Calculated properties

compound	space group	case	method	result
antipolar orthorhombic zirconia	-	biaxial ε_∥ = -0.8%, (001) plane	GGA-PBEsol	energy relative to the unstrained cell 1.846 meV/atom; mean in-plane stress, positive in tension -2.951 GPa
Ca8Co	No. 225	+0.75% [110] uniaxial strain	HSE12s	energy relative to the unstrained cell 0.222 meV/atom; uniaxial stress, positive in tension 0.223 GPa